Task: estimate the r2SCAN meta-GGA result for an In atom (bonded to 5 O; to 6 O without the defect; 2.47 Å from the defect) at an O vacancy (charge +2; the missing O was bonded to 2 In and 1 Zn; nearest metals Zn at 2.0 Å, In at 2.4 Å, In at 2.5 Å, In at 3.4 Å and In at 3.5 Å) in amorphous In-Ga-Zn oxide (In:Ga:Zn = 5:1:3) (remark: not checked against measurements; a learned potential made the glass; without the cell's charged background, about 0.2 eV higher per unit of positive charge; with the core hole its sign may differ).
Answer: initial-state contribution to the In 1s binding energy shift from the average over In atoms in the defect-free film -0.10 eV and ΔEB(In 1s, initial state) with respect to the same site in the defect-free cell 0.31 eV

Task: estimate the LAK + defect scattering theory result for a Pd-on-Al antisite defect (Pd_Al) in AlPd in P213 (remark: not checked against measurements).
Answer: Δρ0/c in the dilute limit 39.6 μΩ cm per at.%

Q: What does r2SCAN+rVV10 give for SiMe3Cl adsorbed on fluorinated α-Al2O3(0001), with 15.3 bridging F per nm² (undissociated, 0.73 molecules/nm²)?
A: The adsorption-induced deformation energy of the surface is 0.01 eV, the E(adsorbate in adsorbed geometry) − E(relaxed free adsorbate) is 0.00 eV, the interaction energy of the strained adsorbate and surface in the distortion/interaction analysis is -0.33 eV and the ΔEc,nl on adsorption (nonlocal dispersion term) is -0.25 eV.

Q: What does scalar-relativistic LDA give for an isolated neutral K–Mn atom pair (lowest potential curve found, separated-atom asymptote set to zero) (remark: not checked against measurements)?
A: The energy relative to the separated atoms at R = 1.8 Å is 2.396 eV, the energy relative to the separated atoms at R = 2 Å is 1.131 eV, the energy relative to the separated atoms at R = 2.2 Å is 0.449 eV, the energy relative to the separated atoms at R = 2.4 Å is 0.018 eV, the energy relative to the separated atoms at R = 2.6 Å is -0.237 eV and the energy relative to the separated atoms at R = 2.8 Å is -0.405 eV.

Task: estimate the HSE06 on r2SCAN geometries result for an O atom (bonded to 4 Zn; 2.97 Å from the defect) at an O vacancy (charge +2; the missing O was bonded to 1 In, 1 Ga and 2 Zn; nearest metals Ga at 2.4 Å, In at 2.5 Å, Zn at 2.5 Å, Zn at 2.8 Å and Ga at 3.2 Å) in low-density a-InGaZnO4 (ρ = 5.53 g/cm³) (remark: such values missed their lab check; a learned potential made the glass).
Answer: nuclear quadrupole coupling constant C_Q of ¹⁷O 2.95 MHz

Q: What does harmonic transition-state theory on RPBE//rev-vdW-DF2 give for the reaction SiH4* + Br* → SiH3* + HBr* on Mo(110) precovered with 6.2 Br per nm² (1.12 nm² cell) (remark: an adsorbed state may be short-lived; it may split as it lands; the barrier may be too high, as the path starts above the reactants' lowest state; only an estimate, as no saddle converged; further bonds break past the saddle)?
A: The log₁₀(k1/s⁻¹), forward step, per site with θ = 1 for each adsorbed reactant, T = 200 °C is -7.4, the log₁₀(k1/s⁻¹), forward step, per site with θ = 1 for each adsorbed reactant, T = 300 °C is -3.5 and the log₁₀(k1/s⁻¹), forward step, per site with θ = 1 for each adsorbed reactant, T = 400 °C is -0.7.

Task: estimate the r2SCAN meta-GGA result for a native O interstitial (O_i) in β-gallium sesquioxide in C2/m (charge state -2) (remark: such values missed their lab check).
Answer: ΔEB(O 1s) relative to the perfect crystal (initial state, mean of 2 atoms 3.4 Å from the defect centre) -0.42 eV and ΔEB(O 1s) relative to the perfect crystal (initial state, mean of 2 atoms 4.1 Å from the defect centre) -1.09 eV

Q: What does optB86b-vdW on r2SCAN geometries give for Cu on Ta's site in Ta4N5 in I4/m (rich limits set by the pure elements or spontaneous vacancies, ignoring other compounds) (remark: not checked against measurements)?
A: The solution energy of Cu under Ta-rich conditions, relative to bulk Cu is 3.68 eV and the solution energy of Cu under N-rich conditions, relative to bulk Cu is 1.13 eV.